Computed values

Task: estimate the r2SCAN+rVV10 result for the reaction Si-H* + Ru(EtCp)(dmpd) → Si-Ru(EtCp)* + Hdmpd (Ru(EtCp)(dmpd) = (2,4-dimethylpentadienyl)(ethylcyclopentadienyl)ruthenium) on H-terminated Si(100)-(2×1), one H per surface dimer atom (1.18 nm² cell).
Answer: length of the Ru-Si bond created by the reaction, measured in the product 2.22 angstrom